Simulation summary

RPBE//rev-vdW-DF2 predicts that N2 adsorbed at Ir(111) with 2.5 nm⁻² of pre-adsorbed Me-amd (1.61 nm² cell, Me-amd: N,N'-dimethylacetamidinate) (remark: the same calculation in rev-vdW-DF2 missed its lab check on clean surfaces; the clean surface's cell may differ in width) has a ΔΔE_ads vs. clean surface (positive = weaker binding) of 0.04 eV.